1. fluorinated wurtzite ZnO(10-10) (F coverage 11.9 nm⁻²), surface Zn atom (bonded to 3 F and O, and to O of the adsorbate; 1.2 Å below the adsorbate-free surface's top heavy atom) beside intact adsorbed HCOOH, coverage 0.75 × 10¹⁴ cm⁻²: HSE06 ΔSCF on r2SCAN+rVV10 geometries (remark: its lab check passed, but had no case like this; the surface is metastable, as it has a lower form; at best metastable, as a reacted form is lower) core-level Zn 2p3/2 binding-energy shift (relative to the substrate's own line) 0.47 eV
2. a-InGaZnO4 (6.9 OH/nm²), surface Zn atom (bonded to 4 O; 2.6 Å below the adsorbate-free surface's top heavy atom) beside the adsorbed product of the step O-Si(OEt)3* + H2O → O-Si(OH)(OEt)2* + EtOH (earlier: Si(OEt)4 binds at O-H and loses OEt as EtOH), coverage 0.86 × 10¹⁴ cm⁻²: HSE06 ΔSCF on r2SCAN+rVV10 geometries (remark: its lab check passed, but had no case like this; one small patch, and a learned potential made the glass; the surface is metastable, as it has a lower form; the product may have lower forms) core-level Zn 2p3/2 binding-energy shift (relative to the substrate's own line) 0.09 eV